Bi5AsSe4Te5 (P3m1) by SevenNet-0+D3(BJ) (machine-learned potential) → E_form -0.27 eV/atom
Cu3Se2 (P-421m) by DFT (PBE) (remark: doubtful: it includes the strain energy of another functional's geometry) → E_form -0.12 eV/atom [experiment: formation enthalpy = -96.8 kJ/mol, or -0.20065 eV/atom (298 K)]
Ru3Pt2Ni3 (P4mm) by DFT (PBE) (remark: doubtful: it includes the strain energy of another functional's geometry) → E_form 0.03 eV/atom
HfGeO4 (P-4m2) by MACE-MPA-0+D3(BJ) (machine-learned potential) → E_form -2.61 eV/atom
Ti2Al3C4 (P63/mmc) by LAK (remark: doubtful: it includes the strain energy of another functional's geometry) → E_form -0.50 eV/atom
Nb3CN2 (C2/m) by DFT (PBE) → E_form -0.88 eV/atom
K3NiF5 (P4/mbm) by PBE+U → E_form -2.61 eV/atom
Li2TaNbO6 (R3) by DFT (PBE) (remark: doubtful: it includes the strain energy of another functional's geometry) → E_form -2.63 eV/atom